{"compound": "InS", "system": "two-dimensional structure, two layers, parallel, S over In", "method": "PBE0@PBE", "calculated Eg [eV]": 2.74}
{"compound": "ZrAlFe4", "space_group": "Pmma", "system": "2 + 2 superlattice", "method": "PBE", "calculated Eg [eV]": 0.00}